First-principles data

r2SCAN+rVV10 run on Zr(CN2)2 (No. 12) finished: frequency of the lowest Γ-point optical mode = 153 cm⁻¹, highest zone-centre vibrational frequency including the LO shift = 2270 cm⁻¹
r2SCAN meta-GGA run on Ag8O3 (No. 164) finished: magnetic moment per atom = 0.00 μB per atom
HSE06 hybrid DFT run on Tm2O2S (No. 164) (remark: 4f levels left out) finished: computed bandgap = 4.16 eV
Boltzmann equation in PET-OMAD (on a structure that the potential relaxed and DFT didn't) run on BiRhO3 (No. 161), temperature: 300 finished: average phonon thermal conductivity at 300 K from Boltzmann transport with an ML potential = 7.90 W/(m K), lattice contribution to the thermal conductivity at 300 K, maximum over all directions (Boltzmann transport, machine-learnt potential) = 8.20 W/(m K), lattice thermal conductivity along the least conductive direction at 300 K (BTE, machine-learned potential) = 7.50 W/(m K), lattice thermal conductivity anisotropy ratio κ_max/κ_min at 300 K (BTE, machine-learned potential) = 1.09, average lattice thermal conductivity without isotope scattering at 300 K from the Boltzmann transport equation with a machine-learned interatomic potential = 7.90 W/(m K), mean frequency-normalised phonon linewidth at 300 K from MLIP-based Boltzmann transport = 2.1 %